DFT results

formula	space group	theory	bulk modulus [GPa]
antiperovskite Y3TlC	-	PBEsol	84
Ru3Pt	Pm-3m	PET-OMAD-S (machine-learned potential)	309
Cs2Ac2SeS3	Pm	PET-OMat-S (machine-learned potential)	31
RhAsSe	P213	r2SCAN	143
Sr2SF2	P-3m1	vdW-DF-C09	64
Na2BaSrP2	P-4m2	PET-OMAD-S (machine-learned potential)	31
CsYSe2	R3m	PET-OMat-S (machine-learned potential)	34
Ta2VFe2Co	C2/m	PET-OMat-S (machine-learned potential)	193
Sr4SSe3	Cmmm	PBEsol	47
La4GePTe2	P2/m	PET-OMat-S (machine-learned potential)	57
HfRh2Cu	P4/mmm	PET-OMat-S (machine-learned potential)	185
Sr3Ga3Ge2SbO14	P321	SevenNet-l3i5 (machine-learned potential)	93